DFT results

At the r²SCAN+rVV10 with HSE06 band edges level, L21 Co₂FeAl(100) on a tetragonal Zn₃P₂(001) substrate (remark: this method failed a lab check: a barrier's change between two metals on one substrate) shows a Φ_Bn of 0.79 eV and a Φ_Bp of 0.38 eV.

At the r²SCAN with HSE06 band edges level, Y₃Si₅ on top of Ga₂AsSb(110) (remark: this method failed a lab check: a barrier's change between two contacts on one III–V crystal; this method failed a lab check: a barrier's change between two nitrides or other such compounds on Si or Ge) shows a Φ_Bn of 0.07 eV and a Φ_Bp of 0.34 eV.

According to r²SCAN with HSE06 band edges, Ni3Sn4 on Ge(110) (remark: this method failed its lab check) has a Φ_Bn of 0.66 eV and a Φ_Bp of -0.01 eV.

According to r²SCAN+rVV10 with HSE06 band edges, fcc Au(111) on a cubic Ba₂MgWO₆(111) substrate (remark: this method failed a lab check: a barrier's change between two metals on one substrate) has a Φ_Bn of 2.69 eV and a Φ_Bp of 1.60 eV.

At the r²SCAN+rVV10 with HSE06 band edges level, monolayer WSSe (Se side down)/TiC(100) (remark: this method failed a lab check: a barrier's change between two contacts, against spectra) shows a Φ_Bn of 1.195 eV and a Φ_Bp of 0.735 eV.

At the r²SCAN+rVV10 with HSE06 band edges level, cubic ScSb(100) on a rhombohedral B₆P(10-11) substrate (remark: this method failed a lab check: a barrier's change between two metals on one substrate) shows a Φ_Bn of 1.60 eV and a Φ_Bp of 1.60 eV.

At the r²SCAN+rVV10 with HSE06 band edges level, hexagonal MnBi(10-10) on a stannite Cu₂CdGeTe₄(110) substrate (remark: this method failed a lab check: a barrier's change between two metals on one substrate) shows a Φ_Bn of 0.20 eV and a Φ_Bp of 0.32 eV.

According to r²SCAN with hybrid band edges, Sn₀.₉La₀.₁O₁.₉₅ deposited on SiGe (remark: a learned potential made the glass; this method failed its lab check) has a conduction-band offset (Sn₀.₉La₀.₁O₁.₉₅ minus SiGe) of -0.892 eV and a valence-band offset (SiGe minus Sn₀.₉La₀.₁O₁.₉₅) of 3.372 eV.

According to r²SCAN+rVV10 with HSE06 band edges, hexagonal ZrNi₃(10-11) on a SiO₂(100) [P4₁2₁2] substrate (remark: this method failed a lab check: a barrier's change between two metals on one substrate) has a Φ_Bn of 2.99 eV and a Φ_Bp of 4.57 eV.

According to r²SCAN with HSE06 band edges, Rh₂Si on top of diamond(110) (remark: this method failed its lab check) has a Φ_Bn of 4.16 eV and a Φ_Bp of 1.14 eV.

According to r²SCAN with HSE06 band edges, WB₂ on top of Si(111) (remark: this method failed its lab check) has a Φ_Bn of 0.62 eV and a Φ_Bp of 0.50 eV.

According to r²SCAN+rVV10 with HSE06 band edges, I-4 Ni3P(100) on Cm B4C(010) (remark: this method failed a lab check: a barrier's change between two metals on one substrate) has a Φ_Bn of 2.39 eV and a Φ_Bp of 1.39 eV.

According to r²SCAN+rVV10 with HSE06 band edges, monolayer SnSe/RhTe₂ (remark: this method failed a lab check: a barrier's change between two contacts, against spectra) has a Φ_Bn of 1.31 eV and a Φ_Bp of 0.236 eV.

At the r²SCAN with hybrid band edges level, Ga₀.₈Al₀.₂O₁.₅ deposited on 4H-SiC (remark: a learned potential made the glass; this method failed a lab check: barrier for electrons) shows a conduction-band offset (Ga₀.₈Al₀.₂O₁.₅ minus 4H-SiC) of -0.84 eV.

At the r²SCAN with HSE06 band edges level, Mo₃Ga on top of Ga₂AsP(110) (remark: this method failed its lab check) shows a Φ_Bn of 1.13 eV and a Φ_Bp of 0.68 eV.

At the r²SCAN with HSE06 band edges level, Ti₂AlC on top of GaAs(110) (remark: this method failed a lab check: a barrier's change between two contacts on one III–V crystal; this method failed a lab check: a barrier's change between two nitrides or other such compounds on Si or Ge) shows a Φ_Bn of 0.39 eV and a Φ_Bp of 0.84 eV.

At the r²SCAN with hybrid band edges level, amorphous Ho0.7Mg0.3O1.35 on Si3Ge (remark: a learned potential made the glass; this method failed its lab check; 4f levels left out) shows a conduction-band offset (Ho₀.₇Mg₀.₃O₁.₃₅ minus Si₃Ge) of 1.825 eV and a valence-band offset (Si₃Ge minus Ho₀.₇Mg₀.₃O₁.₃₅) of 2.802 eV.

At the r²SCAN+rVV10 with HSE06 band edges level, Fm-3m Pt(110) on F-43m InSb(110) (remark: this method failed a lab check: a barrier's change between two metals on one substrate) shows a Φ_Bn of -0.15 eV and a Φ_Bp of 0.24 eV.

According to r²SCAN+rVV10 with HSE06 band edges, a TiN(001)/TeO₂(101) (paratellurite structure) stack has a Φ_Bn of 1.37 eV.

At the r²SCAN+rVV10 with HSE06 band edges level, Pa-3 CoS2(100) on P41212 MgAs4(101) (remark: this method failed a lab check: a barrier's change between two metals on one substrate) shows a Φ_Bn of 0.98 eV and a Φ_Bp of 0.42 eV.

According to r²SCAN with HSE06 band edges, Cu₂As on top of 6H-SiC(000-1) (remark: this method failed its lab check) has a Φ_Bn of 1.42 eV and a Φ_Bp of 1.49 eV.

According to r²SCAN+rVV10 with HSE06 band edges, fluorite-type NiSi₂(111) on a trigonal SnSe₂(0001) substrate (remark: this method failed a lab check: a barrier's change between two metals on one substrate) has a Φ_Bn of 0.08 eV and a Φ_Bp of 1.19 eV.

At the r²SCAN with HSE06 band edges level, VSi₂ on top of AlSb(001) (remark: this method failed a lab check: a barrier's change between two contacts on one III–V crystal; this method failed a lab check: a barrier's change between two nitrides or other such compounds on Si or Ge) shows a Φ_Bn of 1.10 eV and a Φ_Bp of 0.47 eV.

According to r²SCAN+rVV10 with HSE06 band edges, orthorhombic ZrSi(010) on an orthorhombic GeS(100) substrate (remark: this method failed a lab check: a barrier's change between two metals on one substrate) has a Φ_Bn of 1.00 eV and a Φ_Bp of 0.69 eV.